Simulation summary

Compound	System	Functional	Remark	Theoretical doping-induced band gap change between the host-like band edges [eV]
diamond-structure Ge (Fd-3m) in which Al replaces 0.781% of the atoms (N_Al = 3.4×10²⁰ cm⁻³)	periodic array of neutral dopants, at the undoped r2SCAN lattice, no spin-orbit coupling, conduction band edge taken at L	TASK on r²SCAN geometries	the same calculation in HSE06 missed its lab check; the band edge that is followed isn't the host's outermost in this method	-0.014
As-substituted Si₃Ge (P-4m2, 3.12% of Ge atoms replaced, dopant density 3.8×10²⁰ cm⁻³)	ordered alloy, periodic array of neutral dopants, at the undoped r2SCAN lattice, no spin-orbit coupling	HSE06 on r²SCAN geometries	this method missed its lab check	-0.085
zinc-blende SiC (3C, F-43m) with 6.25% Ge substitution on the Si sublattice (3.0×10²¹ dopants/cm³)	periodic array of neutral dopants, at the undoped r2SCAN lattice, no spin-orbit coupling	TASK on r²SCAN geometries	the same calculation in HSE06 missed its lab check	0.028
InGaZnO4 (R3m) with Ge on 6.25% of the In sites (7.7×10²⁰ cm⁻³)	crystal with Ga and Zn in separate layers, periodic array of neutral dopants, at the undoped r2SCAN lattice, no spin-orbit coupling	LAK on r²SCAN geometries	the same calculation in HSE06 missed its lab check	-0.101
2H-WS₂:Ta (P63/mmc, [Ta] = 3.7×10²⁰ cm⁻³, 2% of W sites)	bulk layered crystal, periodic array of neutral dopants, at the undoped r2SCAN+rVV10 lattice, no spin-orbit coupling	r²SCAN on r²SCAN+rVV10 geometries	the same calculation in HSE06 missed its lab check	-0.027
diamond-structure Ge (Fd-3m) in which Bi replaces 1.56% of the atoms (N_Bi = 6.8×10²⁰ cm⁻³)	periodic array of neutral dopants, at the undoped r2SCAN lattice, no spin-orbit coupling, conduction band edge taken at L	TASK on r²SCAN geometries	the same calculation in HSE06 missed its lab check; the band edge that is followed isn't the host's outermost in this method	-0.053
heavily titanium-doped SnO₂ (P42/mnm) with 2.08% tin-site substitution (5.7×10²⁰ cm⁻³)	periodic array of neutral dopants, at the undoped r2SCAN lattice, no spin-orbit coupling	TASK on r²SCAN geometries	the same calculation in HSE06 missed its lab check	0.052
2H-MoSe2 (P63/mmc) with As on 2.08% of the Se sites (6.7×10²⁰ cm⁻³)	bulk layered crystal, periodic array of neutral dopants, at the undoped r2SCAN+rVV10 lattice, no spin-orbit coupling	TASK on r²SCAN+rVV10 geometries	the same calculation in HSE06 missed its lab check	-0.064
InAs (F-43m) with S on 3.12% of the As sites (5.6×10²⁰ cm⁻³)	periodic array of neutral dopants, at the undoped r2SCAN+rVV10 lattice, no spin-orbit coupling	TASK on r²SCAN geometries	the same calculation in HSE06 missed its lab check	-0.033
ZnO (P63mc) with Ge on 2.08% of the Zn sites (8.8×10²⁰ cm⁻³)	periodic array of neutral dopants, at the undoped r2SCAN lattice, no spin-orbit coupling	HSE06 on r²SCAN geometries	this method missed its lab check	-0.276
ZnO (P63mc) with La on 2.78% of the Zn sites (1.2×10²¹ cm⁻³)	periodic array of neutral dopants, at the undoped r2SCAN lattice, no spin-orbit coupling	LAK on r²SCAN geometries	the same calculation in HSE06 missed its lab check	0.071
Si₃Ge in the P-4m2 structure with 4.17% Bi occupancy of the Si sublattice (1.5×10²¹ cm⁻³)	ordered alloy, periodic array of neutral dopants, site beside 2 Si and 2 Ge, at the undoped r2SCAN lattice, site symmetry mm2, no spin-orbit coupling	TASK on r²SCAN geometries	the same calculation in HSE06 missed its lab check; another form is close in energy, and other methods may prefer it	-0.038
H-doped ZnO (P63mc, 2.78% of O sites substituted, 1.2×10²¹ cm⁻³)	periodic array of neutral dopants, at the undoped r2SCAN lattice, site symmetry 3m, no spin-orbit coupling	LAK on r²SCAN geometries	the same calculation in HSE06 missed its lab check; another form is close in energy, and other methods may prefer it	0.210
Tl-doped Si (Fd-3m, 3.12 at.% substitutional Tl, 1.5×10²¹ cm⁻³)	periodic array of neutral dopants, at the undoped r2SCAN lattice, no spin-orbit coupling	TASK on r²SCAN geometries	the same calculation in HSE06 missed its lab check	-0.276
As-substituted Si₃Ge (P-4m2, 0.694% of Si atoms replaced, dopant density 2.5×10²⁰ cm⁻³)	ordered alloy, periodic array of neutral dopants, site beside 2 Si and 2 Ge, at the undoped r2SCAN lattice, site symmetry mm2, no spin-orbit coupling	LAK on r²SCAN geometries	the same calculation in HSE06 missed its lab check; another form is close in energy, and other methods may prefer it	-0.008
monoclinic Ga₂O₃ (β phase, C2/m) with a substitutional Hf density of 6.3×10²⁰/cm³ (1.67% of the Ga lattice sites)	periodic array of neutral dopants, site beside 6 O, at the undoped r2SCAN lattice, no spin-orbit coupling	TASK on r²SCAN geometries	the same calculation in HSE06 missed its lab check	0.028
SiGe:P (F-43m, N_P = 8.7×10²⁰ cm⁻³, 3.7% of Ge sites)	ordered alloy, periodic array of neutral dopants, at the undoped r2SCAN lattice, no spin-orbit coupling	TASK on r²SCAN geometries	the same calculation in HSE06 missed its lab check	-0.037
β-Ga₂O₃ (C2/m) with substitutional B_Ga at a concentration of 3.2×10²¹ cm⁻³ (8.33% of Ga sites)	periodic array of neutral dopants, site beside 4 O, at the undoped r2SCAN lattice, no spin-orbit coupling	r2SCAN	the same calculation in HSE06 missed its lab check; other states lie between the host-like edges	0.157
diamond-structure Ge (Fd-3m) in which B replaces 0.463% of the atoms (N_B = 2.0×10²⁰ cm⁻³)	periodic array of neutral dopants, at the undoped r2SCAN lattice, no spin-orbit coupling, conduction band edge taken at L	TASK on r²SCAN geometries	the same calculation in HSE06 missed its lab check; the band edge that is followed isn't the host's outermost in this method	-0.012
Ge (Fd-3m) with P on 1.56% of the Ge sites (6.8×10²⁰ cm⁻³)	periodic array of neutral dopants, at the undoped r2SCAN lattice, no spin-orbit coupling, conduction band edge taken at L	HSE06 on r²SCAN geometries	this method missed its lab check; the band edge that is followed isn't the host's outermost in this method	-0.046
β-Ga₂O₃ (C2/m) with substitutional Ge_Ga at a concentration of 3.2×10²¹ cm⁻³ (8.33% of Ga sites)	periodic array of neutral dopants, site beside 4 O, at the undoped r2SCAN lattice, site symmetry m, no spin-orbit coupling	TASK on r²SCAN geometries	the same calculation in HSE06 missed its lab check; another form is close in energy, and other methods may prefer it	-0.400
heavily doped Si (Fd-3m) with Pb substituting for 1.56% of the host atoms (7.7×10²⁰ cm⁻³)	periodic array of neutral dopants, at the undoped r2SCAN lattice, no spin-orbit coupling	TASK on r²SCAN geometries	the same calculation in HSE06 missed its lab check	-0.082
β-Ga₂O₃ (C2/m) with substitutional Sc_Ga at a concentration of 3.2×10²¹ cm⁻³ (8.33% of Ga sites)	periodic array of neutral dopants, site beside 6 O, at the undoped r2SCAN lattice, no spin-orbit coupling	LAK on r²SCAN geometries	the same calculation in HSE06 missed its lab check	0.312
SiGe:C (F-43m, N_C = 3.7×10²⁰ cm⁻³, 1.56% of Ge sites)	ordered alloy, periodic array of neutral dopants, at the undoped r2SCAN lattice, no spin-orbit coupling	TASK on r²SCAN geometries	the same calculation in HSE06 missed its lab check; other states lie between the host-like edges	-0.032
Ge (Fd-3m) with P on 0.463% of the Ge sites (2.0×10²⁰ cm⁻³)	periodic array of neutral dopants, at the undoped r2SCAN lattice, no spin-orbit coupling, conduction band edge taken at L	TASK on r²SCAN geometries	the same calculation in HSE06 missed its lab check; the band edge that is followed isn't the host's outermost in this method	-0.019
4H-SiC:As (P63mc, [As] = 1.3×10²¹ cm⁻³, 2.78% of C sites)	periodic array of neutral dopants, site beside 4 Si (hexagonal), at the undoped r2SCAN lattice, site symmetry 3m, no spin-orbit coupling	TASK on r²SCAN geometries	the same calculation in HSE06 missed its lab check; another form is close in energy, and other methods may prefer it	-0.270
InGaZnO₄ (space group R3m) doped with 1.4×10²¹ cm⁻³ Sn on 11.1% of the Ga sites	crystal with Ga and Zn in separate layers, periodic array of neutral dopants, at the undoped r2SCAN lattice, no spin-orbit coupling	LAK on r²SCAN geometries	the same calculation in HSE06 missed its lab check	-0.128
3C-SiC:Te (F-43m, 0.926% of Si sites, [Te] = 4.5×10²⁰ cm⁻³)	periodic array of neutral dopants, at the undoped r2SCAN lattice, no spin-orbit coupling	r2SCAN	the same calculation in HSE06 missed its lab check	-0.064
diamond-structure Ge (Fd-3m) in which In replaces 0.463% of the atoms (N_In = 2.0×10²⁰ cm⁻³)	periodic array of neutral dopants, at the undoped r2SCAN lattice, no spin-orbit coupling, conduction band edge taken at L	LAK on r²SCAN geometries	the same calculation in HSE06 missed its lab check	-0.030
monoclinic Ga₂O₃ (β phase, C2/m) with a substitutional Cl density of 9.5×10²⁰/cm³ (1.67% of the O lattice sites)	periodic array of neutral dopants, site beside 3 Ga (1 of them tetrahedral), at the undoped r2SCAN lattice, no spin-orbit coupling	HSE06 on r²SCAN geometries	this method missed its lab check	-0.100
GaAs:Mg (F-43m, N_Mg = 6.9×10²⁰ cm⁻³, 3.12% of Ga sites)	periodic array of neutral dopants, at the undoped r2SCAN lattice, no spin-orbit coupling	r2SCAN	the same calculation in HSE06 missed its lab check	0.019
C-substituted Si₃Ge (P-4m2, 2.08% of Si atoms replaced, dopant density 7.5×10²⁰ cm⁻³)	ordered alloy, periodic array of neutral dopants, site beside 4 Si, at the undoped r2SCAN lattice, site symmetry -42m, no spin-orbit coupling	HSE06 on r²SCAN geometries	this method missed its lab check; another form is close in energy, and other methods may prefer it	-0.016